Compound & Symmetry & System & measured & Theory & Remark & Result \\
\hline
Cd2SnO4 & C2/m & - & - & optB88-vdW & - & calculated band-gap energy 0.61 eV \\
Ag4ICl3 & Pm-3m & - & - & PET-OMAD-S (machine-learned potential) & - & ΔEf -0.36 eV per atom \\
Sc₃Ti₃W₂Zn₄ & I4/mmm, #139 & - & - & PET-OMat-S (machine-learned potential) & doubtful: the cell and its end members may not have kept one structure & alloy formation enthalpy from the P4/mmm parent compounds Ti₃WZn₂ and Sc₃WZn₂ 23.66 meV per atom \\
PtAgBi₂ & P3̄m1, #164 & - & - & r²SCAN & - & electronic DOS in a window of about ±0.4 eV centered on the Fermi energy 0.350 states/eV per atom \\
B₂CO & I4̄2d, #122 & pressurized to 2.5 GPa & - & GGA-PBEsol & - & calculated band-gap energy 2.83 eV \\
Sc₂PbSnO₆ & R3, #146 & +1% biaxial strain parallel to (0001) & - & SevenNet-l3i5 (machine-learned potential) & - & frequency of the lowest Γ-point optical mode (negative values denote imaginary frequencies) 74.19 cm^-1 \\
Sc₂Ni₂Si & Immm, #71 & (001) in-plane biaxial strain of -2.25%, no out-of-plane cell relaxation & - & r²SCAN & - & electronic DOS in a window of about ±0.2 eV centered on the Fermi energy 0.738 states/eV per atom; E(ε) − E(0) 17.69 meV per atom; mean in-plane stress σ∥ (positive = tensile) -8.673 GPa \\
thallium arsenic selenide & R3m, #160 & - & band gap 1.3 eV & r²SCAN & - & calculated band-gap energy 1.01 eV \\
CaBiN & Pmmn & - & - & rev-vdW-DF2 & - & ΔEf -0.54 eV per atom \\
WZrSi₂ & Imm2, #44 & - & - & GGA-PBEsol & - & cell volume per atom 16.1 Å3/atom \\
ditantalum silicide & P6₃/mmc, #194 & - & Ta2Si (tetragonal, I4/mcm): formation enthalpy -125.6 kJ/mol & HSE & doubtful: it includes the strain energy of another functional's geometry & ΔEf -0.26 eV per atom \\
Y₂CS & P6₃/mmc, #194 & - & - & GGA-PBEsol & - & B0 112 GPa \\
Na₂TaNb₅O₁₆ & P1, #1 & - & - & GGA-PBEsol & doubtful: the cell isn't fully relaxed & directional harmonic mean hole mass ⟨1/mh*⟩⁻¹ 3.081 m0; polycrystalline shear modulus in the Voigt-Reuss-Hill approximation 54.25 GPa; E_Hill 139.3 GPa; Hill-averaged Poisson ratio 0.284; longitudinal sound velocity vl (polycrystalline) 5.773 km s⁻¹ \\
Rb₂KIrF₆ & Fm3̄m, #225 & - & - & ωB97X & - & calculated smallest valence-to-conduction band gap at the same k-point 9.982 eV \\
Zr₂Ta₃Ir & R3̄m, #166 & - & - & r²SCAN & - & mass per unit volume 13.12 g/cm³; mean nearest-neighbor separation 2.850 Å; lattice parameter a 5.556 Å; unit-cell edge length c 13.03 Å; average distance from the Ta site to its 12 nearest neighbors 2.975 Å \\
ZnBr3 & C2 & on the lattice of HgBr3 & - & DD-PBE0 & - & calculated smallest valence-to-conduction band gap at the same k-point 4.854 eV \\